Calculated properties

r²SCAN run on amorphous In-Ga oxide (In:Ga = 1:5), O atom (bonded to 3 Ga; 3.39 Å from the defect) at interstitial H (charge -1; as a hydroxyl; nearest metals Ga at 2.6 Å, In at 2.7 Å, Ga at 2.8 Å, Ga at 2.9 Å and Ga at 3.2 Å) (remark: such values missed their lab check; a learned potential made the glass; metals trap two of the electrons, and in HSE06 such forms are almost never as stable as charge +1; includes a lasting rearrangement of the glass) finished: C_Q(¹⁷O) = 4.91 MHz, electric field gradient asymmetry parameter = 0.35
RPBE on r2SCAN+rVV10 geometries run on short-circuited capacitor of tetragonal P4mm PbTiO₃ (001) between a SrO-terminated SrRuO₃(001) bottom electrode and an Ag(001) top electrode, 17 cation planes, TiO₂-terminated, cubic perovskite SrRuO₃ and fcc Ag electrodes strained to the film, abrupt single-domain model, P down, away from the top interface (remark: not checked against measurements; the top electrode is strained by up to 5.0%; sensitive to the k-mesh; carriers spilled into the film in r2SCAN+rVV10, so barriers and fields reflect a pinned band edge, not the interface) finished: through-thickness electric field in the film (positive along P, negative against it) = -3.5 MV/cm
scalar-relativistic CCSD(T) run on isolated neutral Ta–Hg atom pair, lowest electronic state found, head-on collision, vs. center-of-mass energy (remark: not checked against measurements; lacks spin-orbit coupling, which matters here; less sure, as one determinant describes the pair poorly) finished: classical turning point at 3 eV = 2.123 Å, classical turning point at 10 eV = 1.840 Å
PBEsol ΔSCF on r2SCAN+rVV10 geometries run on bare β-Si3N4(0001), C atom (bonded to 3 H and C; C-C 1.54 Å; one of 3 alike) of intact adsorbed W(NtBu)2(NMe2)2, coverage 0.67 per nm² (remark: not checked against measurements; the surface is metastable, as it has a lower form; partly dissociated, with a bond stretched by over 18%) finished: core-level C 1s binding-energy shift (relative to C bonded to 3 H and C in gaseous W(NtBu)2(NMe2)2) = 1.10 eV
HSE06-D3//r2SCAN+rVV10 run on EtSH adsorbed on fluorinated wurtzite ZnO(0001), with 5.6 bridging F per nm², undissociated, 0.92 molecules/nm² (remark: not checked against measurements; the slab has an unscreened polarization field; a bond of the surface opens) finished: adsorbate binding energy Eb (more negative = stronger binding) = -1.17 eV
DD-PBE0 on HSE06 geometries run on monoclinic zirconium oxide (P2₁/c), complex formed by C at the O position and C at the O position, charge -1, spin 1/2, on the O site with 4 Zr at a mean 2.21 Å and the O site with 3 Zr at a mean 2.09 Å, about C1 symmetry, nucleus: O with 3 Zr at 2.03 to 2.16 Å, 2.99 Å from the atom with the most spin (remark: this charge is never the stable one) finished: ¹⁷O isotropic hyperfine coupling constant = -4.25 MHz, axial component of the ¹⁷O hyperfine tensor, (A∥ − A_iso)/2 = -3.33 MHz, ¹⁷O nuclear quadrupole coupling e²Qq/h = -0.51 MHz, Voronoi spin population of the atom = 0.028 electrons
ωB97X-D3(BJ) run on the gas-phase abstraction Cu(Me-amd) + O → Cu(CH3NC(CH3)NCH2) + OH, Me-amd: N,N'-dimethylacetamidinate finished: change in entropy from reactants to products at 298 K and 1 bar = 12.8 J/(mol K), change in zero-point energy on reaction = -9.6 kJ/mol
RPBE//rev-vdW-DF2 run on CH₂CN* → CHCN* + H* on η2-CuAl(001) (Al/Cu-terminated, axis convention b < c < a) finished: activation energy (Ea) relative to the adsorbed reactant state = 1.33 eV
harmonic transition-state theory on r2SCAN+rVV10//rev-vdW-DF2 run on the reaction RuH(PF3)2* → RuH(PF3)* + PF3* on Al/Ru-terminated RuAl(110) (remark: the same calculation in rev-vdW-DF2 missed its lab check on barriers; the slab's lower magnetic state isn't used) finished: 200 °C forward rate constant, log10(k/s⁻¹) = 8.6, 300 °C forward rate constant, log10(k/s⁻¹) = 9.3, 400 °C forward rate constant, log10(k/s⁻¹) = 9.8
ωB97M-V//ωB97X-D3(BJ) run on exit-channel complex of the gas-phase RuOF₄ + Zn(C₂H₅)₂ → RuO(C₂H₅)F₃ + Zn(C₂H₅)F ligand exchange, multiplicity: singlet (remark: not checked against measurements) finished: ΔH(298 K) relative to separated reactants = -279.2 kJ/mol
r²SCAN run on silicon vacancy with 3 added hydrogen atoms near the interface of Si₃N₄ on silicon(001), distance from interface 1 into the Si: 3.8 Å (remark: one site in one model; the defect moves or rebonds away from this site; includes a wider rearrangement of the stack; its rebonding leaves an atom further out short of a bond; not checked against measurements) finished: binding energy (positive if bound) relative to 3 separate atoms of interstitial H 8.5 Å into the Si (Fermi level at mid-gap of Si) = 5.96 eV
PBEsol on HSE06 geometries run on h-boron nitride (P6₃/mmc), vacant B site, at the measured lattice, charge 0, spin 1/2, about C2v symmetry, nucleus: N with 2 B at 1.40 to 1.41 Å, with the most spin, mean of 2 alike (remark: may be spin-contaminated) finished: ¹⁴N isotropic hyperfine coupling constant = 55.2 MHz, nitrogen-14 anisotropic hyperfine parameter (A∥ − a)/2 = 32.2 MHz, quadrupolar coupling constant CQ for nitrogen-14 = 4.27 MHz, Voronoi spin population of the atom = 0.662 electrons